According to DFT-PBEsol, Y6Ag3AuIn2 (I4mm) has a density of states within about 0.4 eV of the Fermi level of 0.792 states/eV per atom, a shear modulus (Hill average) of 31.39 GPa, a Young's modulus (Hill average) of 82.63 GPa, a highest zone-centre vibration of the computed cell of 175.9 cm⁻¹, an energy of mixing from Y3Ag2In and Y3Au2In in the P4/mmm structure of -2.434 meV/atom and a Poisson's ratio (Hill average) of 0.316.